First-principles data

* orthorhombic AlGaNiRu (Pmmm): HSE ΔE_f -0.72 eV atom⁻¹
* orthorhombic ZnRb2O2 (Ibam): r²SCAN ΔE_f -1.42 eV atom⁻¹
* zirconium carbosulfide MAX phase (P63/mmc): MACE-MPA-0 (machine-learned potential) ΔE_f -1.38 eV atom⁻¹
* hexagonal NbZrSiC (P-6m2): r²SCAN ΔE_f -0.75 eV atom⁻¹
* monoclinic NiCo3F4Br4 (Cm): rVV10 ΔE_f -1.17 eV atom⁻¹
* SrAu2Si2 (I4/mmm): r²SCAN ΔE_f -0.52 eV atom⁻¹
* m-lanthanum niobate: optPBE-vdW (remark: doubtful) ΔE_f -3.44 eV atom⁻¹
* cubic InMo3 (Pm-3n): r²SCAN ΔE_f 0.13 eV atom⁻¹
* tetragonal SnPt2TiSr (I-4m2): HSE ΔE_f -0.83 eV atom⁻¹
* monoclinic CdZn5S4Te2 (Cm): r²SCAN ΔE_f -0.78 eV atom⁻¹
* cubic Cs2SiCl6 (Fm-3m): AM05 ΔE_f -1.57 eV atom⁻¹
* VPSe (Immm): SevenNet-0 (machine-learned potential) ΔE_f -0.58 eV atom⁻¹
* rhombohedral ordered In0.8Al0.2P0.8Sb0.2 (R3m): GGA-PBEsol ΔE_f -0.20 eV atom⁻¹
* rhombohedral ordered Ga0.75Al0.25P0.75Sb0.25 (R3m): N12 (remark: doubtful: it includes the strain energy of another functional's geometry) ΔE_f -0.27 eV atom⁻¹
* trigonal ordered Sn0.5Ge0.5Pb2 (P3m1): r²SCAN ΔE_f 0.18 eV atom⁻¹
* GeSbF5 (C2/c): GGA-PBEsol ΔE_f -2.13 eV atom⁻¹
* Au4Sn (I4/m): MACE-MPA-0 (machine-learned potential) ΔE_f -0.05 eV atom⁻¹
* orthorhombic ordered Ga0.8Al0.2P (Imm2): r2SCAN+D4 (remark: doubtful: it includes the strain energy of another functional's geometry) ΔE_f -0.56 eV atom⁻¹
* tetragonal IrCoLuGe2 (I-4m2): r²SCAN ΔE_f -0.62 eV atom⁻¹
* tetragonal Cu2AgSbSe4 (I-42m): LDA (remark: doubtful: it includes the strain energy of another functional's geometry) ΔE_f -0.10 eV atom⁻¹
* cubic MgPtV6 (Pm-3): HSE (remark: doubtful: it includes the strain energy of another functional's geometry) ΔE_f -0.07 eV atom⁻¹
* LiPbCl3 (Pm): optB86b-vdW ΔE_f -1.56 eV atom⁻¹
* rhombohedral ordered PbZnSe1.5Te0.5 (R3m): LDA ΔE_f -0.36 eV atom⁻¹
* Sc6PtAuIn4 (I4/mmm): SG4 ΔE_f -0.66 eV atom⁻¹